Computed values

δ-germanium disulfide (No. 142), sulfur-on-germanium antisite defect
functional: DD-RSH-CAM
transition level above valence band (+2/+1): 0.95 eV
transition level below conduction band (+2/+1): 3.17 eV
transition level above valence band (+1/0): 1.53 eV
transition level below conduction band (+1/0): 2.58 eV
transition level above valence band (0/-1): 2.38 eV
transition level below conduction band (0/-1): 1.74 eV

2H-gallium phosphide, magnesium replacing gallium, in the growth limit that most favours this defect
functional: r2SCAN with HSE06 band edges
formation energy with Fermi level at valence band top (charge 0): 1.34 eV
formation energy with Fermi level at valence band top (charge -1): 1.40 eV

La6SnBi (P4/mmm), (101) surface, ending in half a plane of LaBi over 2 La
functional: DFT-r2SCAN
outer atoms move out from slab middle (Bi): -0.30 Å
outer atoms move out from slab middle (La): -0.52 Å

As2O6Pb (No. 162), silicon replacing arsenic
functional: DFT-HSE06
remark: further charges may be stable
transition level above valence band (+1/-1): 0.10 eV
transition level below conduction band (+1/-1): 3.76 eV